DFT results

We ran HSE on ZrGeO₄ (zirconium germanate) [I4₁/amd, no. 141] and found that its shear modulus (Hill average) is 91.88 GPa, its Young's modulus (Hill average) is 241.2 GPa, its elastic constant C11 is 375.4 GPa, its elastic constant C12 is 81.56 GPa, its elastic constant C13 is 148.1 GPa and its elastic constant C33 is 450.6 GPa. When CoCr₁₂Ru₃ [Fm-3, no. 202] is calculated with SevenNet-0 (machine-learned potential), the shear modulus (Hill average) is 52.94 GPa, the Young's modulus (Hill average) is 148.8 GPa, the highest zone-centre vibration of the computed cell is 258.9 cm⁻¹, the energy of mixing from Cr3Ru and Cr3Co in the Pm-3n structure is -0.996 meV/atom, the Poisson's ratio (Hill average) is 0.406 and the longitudinal speed of sound in a polycrystal is 6.317 km/s. We ran GGA-PBEsol on BaSiTe₃ [P-1, no. 2] and found that its shear modulus (Hill average) is 9.24 GPa, its Young's modulus (Hill average) is 23.53 GPa, its Poisson's ratio (Hill average) is 0.273, its longitudinal speed of sound in a polycrystal is 2.381 km/s and its transverse speed of sound in a polycrystal is 1.330 km/s. We ran GGA-PBEsol on SrZnO2 [Pna21] and found that its shear modulus (Hill average) is 18.39 GPa, its Young's modulus (Hill average) is 51.61 GPa, its Poisson's ratio (Hill average) is 0.403, its longitudinal speed of sound in a polycrystal is 4.785 km/s and its transverse speed of sound in a polycrystal is 1.925 km/s. We ran PET-MAD-S 1.6 (machine-learned potential) on OsPd₄Ru₂ [C2/m, no. 12] and found that its shear modulus (Hill average) is 95.63 GPa, its Young's modulus (Hill average) is 249.9 GPa, its highest zone-centre vibration of the computed cell is 229.3 cm⁻¹, its energy of mixing from Os3Pd4 and Ru3Pd4 in the C2/m structure is 4.895 meV/atom, its Poisson's ratio (Hill average) is 0.306 and its longitudinal speed of sound in a polycrystal is 5.020 km/s. We ran PET-OMat-S (machine-learned potential) on Ba₂S₃SiTe [Cc, no. 9] and found that its shear modulus (Hill average) is 13.83 GPa, its Young's modulus (Hill average) is 35.57 GPa, its highest zone-centre vibration of the computed cell is 510.1 cm⁻¹, its energy of mixing from Ba2SiS4 and Ba2SiTe4 in the Ama2 structure is -8.210 meV/atom, its Poisson's ratio (Hill average) is 0.286 and its longitudinal speed of sound in a polycrystal is 3.399 km/s. We ran r²SCAN on Au₄GeSi₃Y₄ [Cm, no. 8] and found that its shear modulus (Hill average) is 48.66 GPa, its Young's modulus (Hill average) is 125.7 GPa, its energy of mixing from YAuSi and YAuGe in the P63mc structure is 4.760 meV/atom, its Poisson's ratio (Hill average) is 0.291, its longitudinal speed of sound in a polycrystal is 4.358 km/s and its transverse speed of sound in a polycrystal is 2.365 km/s. When Ca₂InLaS₂Se₂ [P2/m, no. 10] is calculated with GGA-PBEsol, the shear modulus (Hill average) is 24.15 GPa, the Young's modulus (Hill average) is 62.19 GPa, the highest zone-centre vibration of the computed cell is 231.6 cm⁻¹, the energy of mixing from Ca2LaInSe4 and Ca2LaInS4 in the P2/m structure is 6.871 meV/atom, the Poisson's ratio (Hill average) is 0.288 and the longitudinal speed of sound in a polycrystal is 4.268 km/s. When tetragonal germanium disulfide [I-42d, no. 122] is calculated with MACE-MPA-0 (machine-learned potential), the shear modulus (Hill average) is 14.63 GPa, the Young's modulus (Hill average) is 36.05 GPa, the elastic constant C11 is 43.09 GPa, the elastic constant C12 is 0.37 GPa, the elastic constant C13 is 20.12 GPa and the elastic constant C33 is 41.90 GPa. As measured, GeS2 (amorphous) has a shear modulus of 8.9 GPa and a Young's modulus of 20 GPa. When CGe₂Si₅ [I-4, no. 82] is calculated with r²SCAN, the shear modulus (Hill average) is 82.14 GPa, the Young's modulus (Hill average) is 197.3 GPa, the elastic constant C11 is 191.2 GPa, the elastic constant C12 is 67.39 GPa, the elastic constant C13 is 70.78 GPa and the elastic constant C33 is 190.9 GPa. We ran MACE-MPA-0 (machine-learned potential) on Co₃In₈Ir [P422, no. 89] and found that its shear modulus (Hill average) is 41.04 GPa, its Young's modulus (Hill average) is 103.1 GPa, its highest zone-centre vibration of the computed cell is 189.9 cm⁻¹, its energy of mixing from IrIn2 and CoIn2 in the I4/mcm structure is -3.797 meV/atom, its Poisson's ratio (Hill average) is 0.256 and its longitudinal speed of sound in a polycrystal is 3.691 km/s. When Sr₄Te₃ [R-3m, no. 166] is calculated with GGA-PBEsol, the shear modulus (Hill average) is 14.45 GPa, the Young's modulus (Hill average) is 36.86 GPa, the elastic constant C11 is 45.49 GPa, the elastic constant C12 is 17.83 GPa, the elastic constant C13 is 17.69 GPa and the elastic constant C33 is 48.49 GPa. When ordered MgSe₀.₅S₀.₅ [Fmm2, no. 42] is calculated with r²SCAN, the shear modulus (Hill average) is 9.03 GPa, the Young's modulus (Hill average) is 25.20 GPa, the energy of mixing from MgSe and MgS in the I-43m structure is 2.132 meV/atom, the Poisson's ratio (Hill average) is 0.396, the longitudinal speed of sound in a polycrystal is 4.907 km/s and the transverse speed of sound in a polycrystal is 2.037 km/s. When ZnAlGaSe4 [Imma] is calculated with GGA-PBEsol, the shear modulus (Hill average) is 31.82 GPa, the Young's modulus (Hill average) is 83.26 GPa, the energy of mixing from ZnGa2Se4 and ZnAl2Se4 in the Fd-3m structure is 0.876 meV/atom, the Poisson's ratio (Hill average) is 0.308, the longitudinal speed of sound in a polycrystal is 4.644 km/s and the transverse speed of sound in a polycrystal is 2.445 km/s. When In₇Pd₂Sc [I4/mmm, no. 139] is calculated with SevenNet-0 (machine-learned potential), the shear modulus (Hill average) is 8.42 GPa, the Young's modulus (Hill average) is 24.17 GPa, the elastic constant C11 is 77.70 GPa, the elastic constant C12 is 50.14 GPa, the elastic constant C13 is 58.17 GPa and the elastic constant C33 is 76.91 GPa. When Fe₁₂Ga₂GeSi [I4/mmm, no. 139] is calculated with MACE-MPA-0 (machine-learned potential), the shear modulus (Hill average) is 70.76 GPa, the Young's modulus (Hill average) is 188.0 GPa, the highest zone-centre vibration of the computed cell is 319.8 cm⁻¹, the energy of mixing from Fe6GaSi and Fe6GaGe in the P4/mmm structure is -0.967 meV/atom, the Poisson's ratio (Hill average) is 0.328 and the longitudinal speed of sound in a polycrystal is 5.915 km/s.